When the Ni_Si substitutional defect at the (110) twin boundary in MnP-type NiSi (one antisite per 0.68 nm² of boundary area) is calculated with RPBE (remark: not checked against measurements), the energy change on moving the solute from a substitutional site in bulk NiSi to the most stable segregation site is -0.93 eV.